Calculated properties

Formula & Space group & System & Theory & Remark & Result \\
\hline
C1 Hf1 & Fm$\bar{3}$m & (110) surface, Hf site 1.55 Å under the highest surface atom, stepped slab, 16.4 Å thick, 4.64 × 6.56 Å² cell & r²SCAN & - & Bader effective charge Q 1.94 e; shortest Hf-C interatomic distance 2.189 Å \\
Al1 N1 & P6$_{3}$mc & (0001) surface, 19.9 Å WZ slab, stepped termination (2D cell 6.21 Å, 6.21 Å, 60°), Al site 1.58 Å inward of one face's outermost atom & r²SCAN & may depend on the slab's thickness & Bader effective charge Q 2.40 e; shortest Al-N interatomic distance 1.775 Å \\
MgO & Fm-3m & (111) surface, 17.0 Å slab, with a stepped cut in a cell of 5.93 × 5.93 Å at 60°, on one of the slab's two faces, for the Mg atom 2.16 Å below the outermost atom & r²SCAN & may depend on the slab's thickness & Bader effective charge Q 1.65 e; shortest Mg-O interatomic distance 2.025 Å \\
Te1 Zn1 & F$\bar{4}$3m & (111) surface, 21.2 Å thick slab, stepped cut, 8.65 × 8.65 Å surface cell, γ = 60°, topmost Te atom on one of the two faces & r²SCAN & may depend on the slab's thickness & Bader effective charge Q -0.47 e; shortest Te-Zn interatomic distance 2.582 Å \\